Calculated properties

F-substituted In₂O₃ (Ia-3, 1.04% of O atoms replaced, dopant density 4.8×10²⁰ cm⁻³), periodic array of neutral dopants, at the undoped r2SCAN lattice, no spin-orbit coupling by LAK on r2SCAN geometries (remark: the same calculation in HSE06 missed its lab check) → computed energy gap change due to doping, between the band edges of host character -0.026 eV
gas-phase dissociation NbO(OH)(OiPr)2 → NbO(OiPr)2 + OH by r2SCAN-D4//ωB97X-D3(BJ) (remark: not checked against measurements) → bond dissociation energy at 0 K 5.07 eV
α-In₂Se₃-type single layer of AlInSeTe₂ whose five atomic planes run Te, Al, Se, In, Te from the bottom up, the polar form is the one with its fourfold metal below, in the reversed form with its fourfold metal above, on the polar form's lattice by DFT (LDA) (remark: not checked against measurements) → VBM relative to the vacuum level above -4.869 eV, conduction band minimum relative to the top vacuum level -3.725 eV
clean TiN(100) surface, surface Ti atom (bonded to 5 N, and to F of the adsorbate; 0.2 Å above the adsorbate-free surface's top heavy atom) beside the adsorbed product of the step WF6 → WF5* + F*, coverage 0.86 per nm² by RPBE ΔSCF on r2SCAN+rVV10 geometries (remark: its lab check passed, but had no case like this; the program warned about the relaxation's electronic state; the product may have lower forms) → XPS chemical shift of Ti 2p3/2 from the substrate component 0.66 eV
TS of the ligand exchange RuF₅(g) + SiCl₄(g) → RuClF₄(g) + SiCl₃F(g), quartet path by ωB97X-D3(BJ) → incipient Si–F bond distance 1.81 Å, Si–F Mayer bond order (forming bond) 0.63
reactant complex of the gas-phase protolysis MnCp2 + CH3CH2OH → Mn(CH3CH2O)Cp + CpH, sextet by ωB97X-D3(BJ) → H-C internuclear distance for the bond formed in going from reactants to products 2.35 Å, Mayer bond order of the new H–C bond made by the reaction 0.05
interstitial H near the interface of HfO2 on GaN(0001), 2.4 Å into the GaN from interface 2, the N face, (000-1), of GaN against HfO2, bonded to 1 N at charge +1, bonded to 3 Ga at charge -1, Fermi level at the VBM of GaN, against H2 molecules by DFT-r2SCAN (remark: one site in one model; its depth differs with its charge; not checked against measurements) → E_f (q = +1) -2.04 eV
amorphous In-Ga oxide (In:Ga = 1:2), O atom (bonded to 3 In and 1 Ga; 3.40 Å from the defect) at an O vacancy (charge 0; the missing O was bonded to 2 In and 1 Ga; nearest metals In at 1.8 Å, Ga at 1.8 Å, In at 2.5 Å, Ga at 3.6 Å and Ga at 3.6 Å) by HSE06 on r2SCAN geometries (remark: such values missed their lab check; a learned potential made the glass) → nuclear quadrupole coupling constant C_Q of ¹⁷O 1.78 MHz
clean GaAs(110) surface, Xe atom (no bond to the surface) of reacted XeF2 (split into Xe (with no bond to the surface), F (on Ga) and F (on As)), coverage 0.74 per nm² by r2SCAN ΔSCF on r2SCAN+rVV10 geometries (remark: not checked against measurements; other products may be lower) → Xe 3d5/2 chemical shift referenced to the xenon atom bonded to 2 F in the free XeF₂ molecule -4.45 eV, initial-state component of the Xe 3d5/2 binding energy shift with respect to Xe coordinated by 2 F atoms in gaseous XeF₂ -2.66 eV, Xe 3d5/2 BE shift due to final-state effects, referenced to Xe with 2 bonded F neighbors in XeF₂ vapor -1.79 eV
an O vacancy near the interface of amorphous Al2O3 on amorphous SiO2, 2.1 Å into the amorphous Al2O3 from interface 1, total charge 0, reaction: the O vacancy + H2 → 2 H on its cations by RPBE (remark: one path at one site in one model; not checked against measurements) → ΔE = E_final − E_initial -1.34 eV
hexagonal Ti (titanium) in P6₃/mmc, Ca diffusion via vacancies, on Ti's site, paired with a vacancy of Ti by DFT-r2SCAN (remark: not checked against measurements; a structure wasn't relaxed in its final electronic state) → 3D migration barrier 0.88 eV, highest saddle-point energy for solute jumps, relative to the most stable solute–vacancy pair 0.88 eV, solute–vacancy binding energy (positive = attractive) 0.70 eV
4H-SiC (P63mc) with Mn on 6.25% of the C sites (3.0×10²¹ cm⁻³), periodic array of neutral dopants, site beside 4 Si (hexagonal), at the undoped r2SCAN lattice, site symmetry m, no spin-orbit coupling by LAK on r2SCAN geometries (remark: not checked against measurements; another form is close in energy, and other methods may prefer it) → doping-induced energy shift of the lowest VBM sublevel, majority spin -0.270 eV, spectral weight of the lowest component of the split valence band maximum in the majority-spin channel 29 %, change in energy with doping of the next-to-lowest level split from the top of the valence band, for majority spin -0.184 eV, majority-spin spectral weight of the second-lowest VBM sublevel 37 %, shift on doping of the third-lowest level into which the valence band edge splits, majority spin 0.552 eV, spectral weight of the third-lowest level into which the valence band edge splits, majority spin 9 %
amorphous InZnO_x (In/Zn = 2/1), O atom (bonded to 1 In and 3 Zn; to 2 In and 2 Zn without the defect; 3.47 Å from the defect) at an O vacancy (charge 0; the missing O was bonded to 3 In; nearest metals In at 1.7 Å, In at 2.3 Å, In at 2.5 Å, In at 3.0 Å and In at 3.2 Å) by DFT-r2SCAN (remark: such values missed their lab check; a learned potential made the glass; the structure isn't a minimum in HSE06) → nuclear quadrupole coupling constant C_Q of ¹⁷O 4.33 MHz, electric field gradient asymmetry parameter 0.57
the gas-phase dissociation HfF4(AsH3) → HfF4 + AsH3 by CCSD(T)//ωB97X-D3(BJ) (remark: not checked against measurements) → bond dissociation energy at 0 K 0.30 eV
wurtzite ZnO in P63mc, Li on Zn's site next to Mg on Zn's site, charge 0, spin 1/2, about Cs symmetry, nucleus: Mg with 4 O at 1.93 to 1.97 Å, part of the defect, 3.28 Å from the atom with the most spin by DFT-HSE06 (remark: the isotropic part lacks core polarization) → A_iso(²⁵Mg) 0.18 MHz, ²⁵Mg axial hyperfine parameter b (A∥ = a + 2b) -0.09 MHz
gaseous MoCl2(PMe3), name: dichloro(trimethylphosphine)molybdenum by G0W0@ωB97X-D3(BJ)//ωB97X-D3(BJ) (remark: not checked against measurements) → vertical ionization energy from occupied level 1 (counted from the HOMO, degenerate levels as one) 7.4 eV, vertical ionization energy from occupied level 2 (counted from the HOMO, degenerate levels as one) 7.6 eV, vertical ionization energy from occupied level 3 (counted from the HOMO, degenerate levels as one) 8.3 eV, vertical ionization energy from occupied level 4 (counted from the HOMO, degenerate levels as one) 8.7 eV, vertical ionization energy from occupied level 5 (counted from the HOMO, degenerate levels as one) 10.4 eV, vertical ionization energy from occupied level 6 (counted from the HOMO, degenerate levels as one) 10.7 eV
α-AlF3(01-12) at its sixfold site, reaction Al(NMe2)* + 2 F* → Al vacancy + AlF2(NMe2)(g) at a top Al atom (originally bonded to 6 F), 1.92 nm² cell by ωB97M-V//r2SCAN+rVV10 (remark: not checked against measurements) → etch product desorption energy 5.26 eV
tetragonal (P42/nmc) ZrO2 with La on 6.25% of the cation sites and F on 3.12% of the anion sites, stress-free, one quasi-random Zr30La2O62F2 cell by HSE06 on r2SCAN+rVV10 geometries (remark: not checked against measurements) → highest occupied state relative to that of the ferroelectric Pca2_1 phase (anion alignment) -0.12 eV, conduction-band offset relative to the polar Pca21 phase (anion-aligned) 0.04 eV
α-cristobalite SiO₂(101) with 4.9 Q3 silanols (single Si-OH) per nm², reaction O-V(NMe2)3* → O-VH(NMe2)2* + MeN=CH2 (β-hydride elimination; following O-H* + V(NMe2)4 → O-V(NMe2)3* + HNMe2; the grafted V is bonded to one O of the surface), 1.63 nm² cell by RPBE//r2SCAN+rVV10 (remark: not checked against measurements; the initial surface has a lower form; the reference surface isn't in its lowest form) → overall reaction energy, products separated 1.45 eV, E_rxn to the isolated products, best site sampled 1.25 eV, reaction energy ΔE before by-product desorption, products adsorbed 1.55 eV
diamond(111) covered with H, neutral As atom on C's site, 0.88 nm² cell by rev-vdW-DF2//r2SCAN+rVV10 (remark: r2SCAN+rVV10 missed its lab check; a carrier lies partly on the slab's underside; includes a rearrangement of the surface; its electronic state is in doubt; other bonds change too) → segregation energy to the first (surface) atomic layer, referenced to the eighth layer (negative if favorable) -3.71 eV
monolayer of MoS2, one impact of a neutral 5 eV O atom, incident along the normal, aimed at a point 0.1 Å from the highest Mo atom, on a line that passes 1.77 Å from S at the top and 1.80 Å from S at the top, slab at 0 K, at the moment of the greatest force on the projectile by DFT-r2SCAN (remark: not checked against measurements; one trajectory, not a mean) → potential energy with respect to the substrate at rest and the projectile at infinite separation 1.83 eV
aqueous-phase scission of the silicon–oxygen bond in Si(OSiH₃)F₂-OSiH₃ (a molecular model for SiO₂) by the HF₂⁻ ion, 6 further explicit waters, etchant at 1 mol/L, an alternative to the lowest path found, associative path by PBE0-D3(BJ)/SMD//B3LYP-D4 (remark: this method missed its lab check) → Gibbs free energy barrier at 25 °C (largest rise from the reactants or any preceding minimum) 42.2 kJ/mol
thermal ALD of Mo on Mo(111) from MoO2Cl2, then SiH4, doses: 10 Pa for 2 s then 100 Pa for 10 s, with 5 s purges by a mean-field microkinetic model on rev-vdW-DF2 (worse than guessing on published processes) (remark: this model missed its lab check; some by-products' volatility is assumed; a real surface may go on oxidising; no growth of Mo, with solid SiO2 favoured; that may be false, as this functional puts deposition too far uphill) → net Mo gain per ALD cycle at a substrate temperature of 100 °C 0.00 atoms/nm², net Mo gain per ALD cycle at a substrate temperature of 200 °C 0.00 atoms/nm², net Mo gain per ALD cycle at a substrate temperature of 400 °C 0.00 atoms/nm²
non-crystalline In–Ga–Zn oxide with [In]:[Ga]:[Zn] = 5:1:6, Ga atom (bonded to 4 O at 1.80 to 1.88 Å), defect-free, quenched sample 5 by DFT-r2SCAN (remark: such values missed their lab check; a learned potential made the glass) → C_Q(⁷¹Ga) 13.7 MHz, electric field gradient asymmetry parameter 0.81
Rh(CH₂CHCH₂)(CO)₂ + Ga(CH₃)₃ → Rh(CH₃)(CO)₂ + Ga(CH₂CHCH₂)(CH₃)₂ (gas-phase ligand exchange) by collision-limit rate theory on CCSD(T)//ωB97X-D3(BJ) (remark: not checked against measurements; no saddle was found, and the real rate may be far lower) → base-10 logarithm of an upper limit to the limiting high-pressure rate constant k∞ in cm³ molecule⁻¹ s⁻¹ at 100 °C -31.3, base-10 logarithm of an upper limit to the limiting high-pressure rate constant k∞ in cm³ molecule⁻¹ s⁻¹ at 200 °C -26.3, base-10 logarithm of an upper limit to the limiting high-pressure rate constant k∞ in cm³ molecule⁻¹ s⁻¹ at 300 °C -23.0, base-10 logarithm of an upper limit to the limiting high-pressure rate constant k∞ in cm³ molecule⁻¹ s⁻¹ at 400 °C -20.7
amorphous GaZnO_x (Ga/Zn = 1/1), Ga atom (bonded to 4 O; 3.66 Å from the defect) at interstitial H (charge -1; as a hydroxyl; nearest metals Zn at 2.4 Å, Ga at 2.4 Å, Zn at 2.4 Å, Zn at 2.6 Å and Ga at 3.2 Å) by DFT-r2SCAN (remark: such values missed their lab check; a learned potential made the glass; metals trap two of the electrons; includes a lasting rearrangement of the glass) → C_Q(⁷¹Ga) -5.4 MHz, electric field gradient asymmetry parameter 0.46
gaseous InBr3(PMe3), name: tribromo(trimethylphosphine)indium by G0W0@ωB97X-D3(BJ)//ωB97X-D3(BJ) (remark: not checked against measurements) → vertical ionization energy from occupied level 2 (counted from the HOMO, degenerate levels as one) 10.0 eV, vertical ionization energy from occupied level 3 (counted from the HOMO, degenerate levels as one) 10.1 eV, vertical ionization energy from occupied level 4 (counted from the HOMO, degenerate levels as one) 11.3 eV, vertical ionization energy from occupied level 5 (counted from the HOMO, degenerate levels as one) 13.4 eV, vertical ionization energy from occupied level 6 (counted from the HOMO, degenerate levels as one) 14.0 eV, vertical ionization energy from occupied level 7 (counted from the HOMO, degenerate levels as one) 15.0 eV
an O vacancy with added 2 F near the interface of amorphous HfO2 on amorphous Al2O3, 0.1 Å into the amorphous Al2O3 from interface 1 by DFT-r2SCAN (remark: one site in one model; a metastable level in HSE06; includes a wider rearrangement of the stack; its depth differs with its charge; the same calculation in HSE06 missed its lab check) → ε(+1/0) − E_VBM, a-HfO₂ 0.39 eV
hydroxylated alpha-Al₂O₃ (0001) carrying 15.3 × 10¹⁴ bridging OH/cm², band of the bend of OH bonded to two Al and Hf (the lower in wavenumber of 2 such; 2 modes per cell) at the reacting site after the step O-H* + HfCl4 → O-HfCl3* + HCl, 1.4 nm² cell by r2SCAN+rVV10 (remark: the product may have lower forms) → contrib. of named motion to band 77 %
Si (elemental silicon), Au–Ga complex (Au_{Si}–Ga_{Si}), charge +1, spin 1/2, about Cs symmetry, nucleus: Ga with 3 Si at 2.39 to 2.40 Å and 1 Au at 2.64 Å, part of the defect, 4.08 Å from the atom with the most spin by DD-PBE0 on HSE06 geometries → Voronoi spin population of the atom 0.015 electrons
hydroxylated rutile SnO₂(110) with 4.7 terminal OH and 4.7 μ-OH per nm², reaction O-H* + O-SnI3* → (O)2SnI2* + HI (later ligand exchange; following O-H* + SnI4 → O-SnI3* + HI; the grafted Sn is bonded to one O and one OH of the surface), 1.29 nm² cell by r2SCAN+rVV10 (remark: sensitive to the slab's thickness; the saddle may be that of another motion) → zero-point correction to the activation barrier -0.13 eV
single W interstitial in bond-switching amorphous SiO₂ of ordinary density, charge 0, mean over cells by PBEsol on r2SCAN geometries (remark: not checked against measurements; the glass is a bond-switching model; a lower path may be missing; an electronic state is unsure) → energy barrier to migrate 10 Å from the most stable site 3.36 eV